Computed values

## Rh(cod)(a) + O(a) → Rh(cyclo[CCH2CH2CHCHCH2CH2CH])(a) + OH(a) on the Rh(100) facet, cod: 1,5-cyclooctadiene
rev-vdW-DF2 results
remark: this method missed its lab check
energy barrier measured from the isolated adsorbed reactants: 0.74 eV

## HfF4* + H* → HfF3* + HF* on the Si-terminated HfSi(210) surface (b < c < a)
RPBE//rev-vdW-DF2 results
energy barrier measured from the isolated adsorbed reactants: 1.70 eV

## MoOF4* + Al* → MoOF3* + AlF* on Mo(110) predosed to 14.3 Al per nm², 1.12 nm² cell
rev-vdW-DF2 results
remark: this method missed its lab check on clean surfaces' barriers; an adsorbed state may be short-lived; it may split as it lands; the saddle has no imaginary mode on a rigid slab
energy barrier measured from the isolated adsorbed reactants: 0.55 eV

## elementary step cyclo[CH2CH2CHCHCH2CHCHCH]* + O* -> cyclo[CCH2CH2CHCHCHCH2CH]* + OH* on the Ir(100) surface
RPBE//rev-vdW-DF2 results
energy barrier measured from the isolated adsorbed reactants: 0.76 eV

## reaction Ru(PhEt)(chd)* + O* → Ru(cyclo[CH2CHCHCHCHCH])(PhEt)* + OH* on Ru(10-15) precovered with 5.9 O per nm², 1.69 nm² cell, PhEt: ethylbenzene, chd: 1,3-cyclohexadiene
RPBE//rev-vdW-DF2 results
remark: a bond is so stretched that an adsorbate may be little more than its pieces; the layer rearranges into a higher form than its reference, and a lower one may exist; the barrier may be far too high, as the path may not begin at the reactant's lowest pose; the search may have missed a lower arrangement of the layer; a lower path, on which other bonds change too, may exist; only an estimate, as no saddle converged
energy barrier measured from the isolated adsorbed reactants: 1.27 eV

## the reaction Mo(NH2)Cp2* + H* → Mo(NH2)(Cp)* + CpH* on Mo/N-terminated β-Mo2N(001)
r²SCAN+rVV10//rev-vdW-DF2 results
remark: the same calculation in rev-vdW-DF2 missed its lab check; an adsorbate's ring lies on the surface, and has nearly left its metal; only an estimate, as no saddle converged
energy barrier measured from the isolated adsorbed reactants: 1.92 eV

## surface step MoI4* + H* → MoI3* + HI* on the Si-terminated (112) surface of tetragonal MoSi2 with 7.3 pre-adsorbed H per nm², 1.24 nm² cell
rev-vdW-DF2 results
remark: this method missed its lab check on clean surfaces' barriers; the surface itself rearranges; the layer rearranges into a higher form than its reference, and a lower one may exist; it may split as it lands; only an estimate, as no saddle converged
energy barrier measured from the isolated adsorbed reactants: 2.08 eV

## reaction Zr(N(CH3)2)3(Cp)* + H* → Zr(N(CH3)2)3* + CpH* on Al-terminated D023-ZrAl3(110)
RPBE//rev-vdW-DF2 results
remark: a lower path, on which other bonds change too, may exist; a lower minimum lies just before the saddle
energy barrier measured from the isolated adsorbed reactants: 1.63 eV

## Co(tmeda)Cl2(ads) + SiI3(ads) → Co(tmeda)Cl(ads) + SiClI3(ads) on CoSi2(111) with Si termination, tmeda: tetramethylethylenediamine
optB88-vdW//rev-vdW-DF2 results
remark: the same calculation in rev-vdW-DF2 missed its lab check; close to its periodic image, so may depend on the cell's size; the path may rise further; the barrier may be far too high, as the path may not begin at the reactant's lowest pose; only an estimate, as no saddle converged
energy barrier measured from the isolated adsorbed reactants: 1.67 eV

## the reaction Co(EtCp)2* + H* → Co(EtCp)* + EtCpH* on Co(0001), EtCpH: 1-ethylcyclopentadiene
optB88-vdW//rev-vdW-DF2 results
remark: the same calculation in rev-vdW-DF2 missed its lab check; the path may rise further; an H atom lies under the surface at this top, so a lower path may exist; only an estimate, as no saddle converged
energy barrier measured from the isolated adsorbed reactants: 1.31 eV

## reaction Ni(tmeda)Cl2* + Al(N(CH3)2)2* → Ni(tmeda)Cl* + Al(N(CH3)2)2Cl* on Al-terminated NiAl(100), tmeda: tetramethylethylenediamine
RPBE//rev-vdW-DF2 results
remark: the barrier may be far too high, as the path may not begin at the reactant's lowest pose
energy barrier measured from the isolated adsorbed reactants: 1.27 eV

## reaction Cu(hfac)(cod)* + H* → Cu(cod)* + Hhfac* on Al/Cu-terminated η2-CuAl(001) (axes b < c < a), Hhfac: hexafluoroacetylacetone (enol), cod: 1,5-cyclooctadiene, hfac: hexafluoroacetylacetonate
optB88-vdW//rev-vdW-DF2 results
remark: the same calculation in rev-vdW-DF2 missed its lab check; an adsorbed state has a lower form, perhaps behind a barrier; a lower path, on which other bonds change too, may exist; the path's real top is probably higher; probably too high; only an estimate, as no saddle converged
energy barrier measured from the isolated adsorbed reactants: 1.42 eV

## the reaction RuF5* + AlCl3* → AlCl3F* + RuF4* on Al/Ru-terminated RuAl(110)
optB88-vdW//rev-vdW-DF2 results
remark: the same calculation in rev-vdW-DF2 missed its lab check; the path may rise further; only an estimate, as no saddle converged; further bonds break past the saddle
energy barrier measured from the isolated adsorbed reactants: 0.15 eV

## SiH4* + Cl* → SiH3* + HCl* on Ni/Si-terminated NiSi(111) with 6.9 Cl·nm⁻² preadsorbed, 1.16 nm² cell
RPBE//rev-vdW-DF2 results
remark: the layer rearranges into a higher form than its reference, and a lower one may exist; the surface itself rearranges; DFT didn't follow the whole path
energy barrier measured from the isolated adsorbed reactants: 1.61 eV

## WF6* + AlH2* → WF5* + AlH2F* on W(110)
r²SCAN+rVV10//rev-vdW-DF2 results
remark: the same calculation in rev-vdW-DF2 missed its lab check; an adsorbed state has a lower form, perhaps behind a barrier; the path may rise further; only an estimate, as no saddle converged
energy barrier measured from the isolated adsorbed reactants: 1.40 eV

## reaction Pt(CH3)3(Cp)* + H* → Pt(CH3)2(Cp)* + CH4* on Pt(111)
r²SCAN+rVV10//rev-vdW-DF2 results
remark: the same calculation in rev-vdW-DF2 missed its lab check
energy barrier measured from the isolated adsorbed reactants: 1.48 eV